Calculated properties

| Compound | Space group | System | expt. | Functional | Remark | Result |
|---|---|---|---|---|---|---|
| GaO | Imm2 | +1% uniaxial strain along [010] | - | r2SCAN | - | calculated smallest direct gap 2.083 eV |
| Al₃As₄In₂P | I4̄m2, tetragonal | at 4 gigapascals | - | CAM-B3LYP | - | calculated smallest direct gap 4.598 eV |
| AgLa₂Zn₃ | P6̄m2, hexagonal | - | - | PBEsol | doubtful | Drude plasma energy (along c) 4.009 eV; resistivity times mean free path, ρλ (along c) 12.87 10⁻¹⁶ Ω m² |
| ordered GaP₀.₇₅As₀.₂₅ | R3m, rhombohedral | - | - | r2SCAN | - | lowest optical phonon at the zone centre (negative if imaginary) 60.40 cm⁻¹; mean lattice thermal conductivity at 300 K 45.41 W/(m K); lattice thermal conductivity across the c axis at 300 K 50.42 W/(m K); mean lattice thermal conductivity at 300 K with a single isotope of each element 47.38 W/(m K) |
| CHfNb | P3m1, trigonal | - | - | PET-MAD-S 1.6 (machine-learned potential) | doubtful: the cell is unstable against strain in DFT | shear modulus (Hill average) 72.71 GPa; Young's modulus (Hill average) 190.4 GPa; elastic constant C11 325.5 GPa; elastic constant C12 82.87 GPa; elastic constant C13 85.24 GPa; elastic constant C33 338.6 GPa |
| WVC2 | Pmm2 | - | - | PBEsol+DMFT | - | largest lasting moment of a d shell in the paramagnet 0.190 μB; largest instantaneous moment of a d shell 1.744 μB; mass enhancement of the quasiparticles 1.137 |
| gamma''-NbNi₃ | - | +1% uniaxial deformation along [001] | unstrained NbNi3 (D022, I4/mmm): a = 3.62, c = 7.41 Å | r2SCAN | - | lattice constant a 3.594 Å; lattice constant c 7.489 Å; density 9.233 g/cm³; mean distance to the nearest neighbour 2.542 Å; shortest distance from Ni to its first shell of neighbours 2.542 Å; longest distance from Ni to its first shell of neighbours 2.595 Å |
| Zn4Hg3S6Se | R3m | at 1 GPa | - | PET-OMat-S (machine-learned potential) | without LO-TO splitting | top optical phonon 326 cm⁻¹ |
| oxygen | Cmcm, orthorhombic | at 3 gigapascals | - | LDA | - | volume 9 Å³ per atom |
| Al3Ga5C2O8 | P1 | - | - | HSE06 | - | calculated band gap 4.6 eV |
| AlMoTi₃W | I4/mmm, tetragonal | - | - | PBEsol+DMFT | - | largest lasting moment of a d shell in the paramagnet 0.135 μB; largest instantaneous moment of a d shell 1.759 μB; mass enhancement of the quasiparticles 1.107 |
| AgHf₄Zn | P4/mmm, tetragonal | - | - | r2SCAN | - | resistivity times mean free path, ρλ (along c) 29.17 10⁻¹⁶ Ω m² |